DFT results

According to r²SCAN+rVV10 on r²SCAN geometries, one impact of a neutral 25 eV Ar atom on hydroxylated m-HfO2(-111) (2.3 terminal + 2.3 bridging OH nm⁻²) after 4.6 nm⁻² OH → Cl exchanges (θi = 0°, b = 0.71 Å from Cl at +1.5 Å and 0.86 Å from Hf at −0.8 Å relative to the top, T_slab = 0 K) (remark: not checked against measurements; an atom too slow to escape was removed all the same; one trajectory, not a mean) has an E_final − E_initial (relaxed slab + outgoing species at rest vs. untouched slab + free projectile) of 5.36 eV.